Computed values

With r²SCAN+rVV10, we obtain for HF on unpassivated, bare Cu(111) (molecular adsorbate, areal density 1.14 nm⁻²) a shortest nonbonded distance from adsorbate F to surface Cu of 2.62 Å and a largest change in F-H bond length on adsorption of 0.013 Å.
Calculations on AlMe2Cl adsorbed on a free monolayer of MoS2, with one top S in 16 missing (molecular adsorbate, areal density 0.72 nm⁻²) with RPBE-D3//r²SCAN+rVV10 (remark: not checked against measurements; counts from the monomer, though the vapour can be largely dimers) yield an adsorption energy (negative if bound) of -0.75 eV.
With HSE06 on r²SCAN geometries, we obtain for a Zn atom (neighbours O at 1.91, 2.10, 2.13, 2.16 and 2.18 Å; nearest metal Ga at 2.81 Å; 2.59 Å from the defect) at interstitial H (charge 0; as H on metal; nearest metals Zn at 2.0 Å, Ga at 2.3 Å, Ga at 2.5 Å, Zn at 2.6 Å and Zn at 2.7 Å) in amorphous InGaZnO4 (remark: a learned potential made the glass; the structure isn't a minimum in HSE06; the isotropic part lacks core polarization; this form is never the stable one in HSE06) an isotropic ⁶⁷Zn hyperfine coupling of -9.2 MHz, a principal ⁶⁷Zn hyperfine value (smallest in size) of -8.6 MHz, a principal ⁶⁷Zn hyperfine value (middle in size) of -9.2 MHz and a principal ⁶⁷Zn hyperfine value (largest in size) of -9.9 MHz.
With LAK on r²SCAN geometries, we obtain for an O atom (bonded to 3 Ga; 3.50 Å from the defect) at an O vacancy holding two H (charge +2; as one H on metal and a hydroxyl; the missing O was bonded to 1 In and 3 Ga; nearest metals Ga at 1.9 Å, Ga at 2.2 Å, Ga at 2.3 Å, In at 2.5 Å and Ga at 3.6 Å) in amorphous In-Ga oxide (In:Ga = 1:5) (remark: such values missed their lab check; a learned potential made the glass) a quadrupole coupling C_Q of ¹⁷O of 3.83 MHz.
With r2SCAN meta-GGA, we obtain for a H interstitial defect paired with a H interstitial defect (H(i)–H(i)) in diamond-cubic Ge (at the measured lattice, charge 0, Cs symmetry, local vibrational mode: the 4th highest of 4, mainly a rattling of the whole H2 molecule) (remark: the cell may be too small) a share of the mode's kinetic energy (on the other of the defect's two H) of 0.50, a share of the mode's kinetic energy (on one of the defect's two H) of 0.49 and an angle of the motion from a ⟨100⟩ direction (for the other of the defect's two H) of 8 degrees.
With r2SCAN meta-GGA, we obtain for P42/nmc HfO2 containing 12.5 cation% Y, 6.25 cation% Si and compensating vacancies on 3.12% of O sites (fully relaxed, single Hf26Y4Si2O62 SQS) (remark: not checked against measurements) a calculated band gap (counting any defect levels) of 4.9 eV.
With a collision-limit estimate on PBE0-D3(BJ), we obtain for the gas-phase reaction TaCl4(OH) → TaCl4 + OH (remark: not checked against measurements) a log10 of an upper bound on the high-pressure rate constant in s⁻¹ (200 °C) of -27.3, a log10 of an upper bound on the high-pressure rate constant in s⁻¹ (300 °C) of -19.5 and a log10 of an upper bound on the high-pressure rate constant in s⁻¹ (400 °C) of -14.0.
With RPBE, we obtain for F at the Σ5 symmetric tilt grain boundary on the (310) plane with [001] tilt axis in fcc Rh (one solute per 0.91 nm² of boundary area) (remark: only its sign in r2SCAN was checked against measurements) a Rice-Wang change in the work of separation per solute atom (negative if embrittling) (solute at its most stable site on either fracture surface) of -2.69 eV.
Calculations on a H interstitial defect paired with substitutional C (H(i)–C(Si)) in diamond cubic Si (charge -1, C3v symmetry, atom: the defect's H, with 1 C as neighbours) with r2SCAN meta-GGA yield an on-site force constant (stiffest axis, with all other atoms held) of 17.3 eV/Å², an on-site force constant (middle axis, with all other atoms held) of 3.49 eV/Å², an on-site force constant (softest axis, with all other atoms held) of 3.47 eV/Å² and a harmonic zero-point energy with H less that with D of 73 meV.
With r2SCAN meta-GGA, we obtain for S on N's site next to interstitial N in wurtzite AlN in P63mc (charge 0) (remark: such values missed their lab check) an initial-state N 1s binding-energy shift from the perfect crystal (mean over 2 atoms 3.9 Å from the defect's centre) of -0.50 eV and an initial-state N 1s binding-energy shift from the perfect crystal (one atom 4.4 Å from the defect's centre) of 0.77 eV.
Calculations on N2 adsorbed on the (111) facet of CoSi2 with Si as the terminating layer with RPBE//rev-vdW-DF2 (remark: the same calculation in rev-vdW-DF2 missed its lab check) yield an adsorption energy (negative if bound) of 0.04 eV and a formation energy (against NH3(g) and H2(g)) of 1.65 eV.
Calculations on N_O in a-In2O3 (O site, first-shell In at 2.12, 2.12, 2.18 and 2.25 Å in the undefected cell) with HSE06 (relaxed in HSE06) (remark: a learned potential made the glass; not checked against measurements, and a related check on crystals missed; one site in one model) yield a reaction energy of filling the O vacancy (negative if favourable) (from ½N2, charge 0 when empty and -1 when filled, Fermi level at the conduction band minimum) of 0.37 eV and a reaction energy of filling the O vacancy (negative if favourable) (from ½N2, charge +2 when empty and -1 when filled, Fermi level at the conduction band minimum) of 0.98 eV.